crystal & symmetry & system & functional & result \\
\hline
monoclinic Ni$_4$Ge$_3$Si (103) surface & #11 & no spin & r²SCAN+rVV10 & surface formation energy 1.9 J/m² \\
rhombohedral Pb$_{10}$Ir$_6$O$_{27}$ (11$\bar{2}$0) surface & #160 & - & r2SCAN & surface formation energy 0.9 J/m² \\
trigonal TiTaCo$_3$Ga & #156 & - & r2SCAN & rms Fermi velocity 2.51 10⁵ m/s; unscreened plasma frequency along a 1.55 eV; ω$_p$,b 1.55 eV; intraband plasma frequency for c-axis polarisation 2.05 eV \\
NaGaTe2 & I4/mcm & - & the study of doping limits (r²SCAN+rVV10, against HSE06's band edges) & E$_{pin}$(p-type) − E$_{VBM}$ -0.24 eV; n-type doping limit below the CBM -0.18 eV \\
monoclinic Mg$_7$Cd$_8$SnSi$_{16}$P$_{32}$ & #3 & - & HSEsol & calculated band gap 0.6 eV \\
cubic NiPtZn$_3$Si & #216 & - & r2SCAN & D$_{calc}$ 9.61 g cm⁻³; energy above the convex hull of competing phases 83 meV atom⁻¹; cohesion energy 3.61 eV atom⁻¹; N(E$_F$) 0.33 per eV per atom \\
α-PbO2-type GeO$_2$ & #60 & ion: H, by: interstitial, directions: 3 & a search for hops corrected in HSE06 (with a learned potential, which alone relaxed some or all structures) & HSE06 3D percolation barrier for interstitial H migration 1.6 eV \\
half-Heusler MgNiSb (110) surface & - & no spin & r2SCAN & surface formation energy 1.1 J/m² \\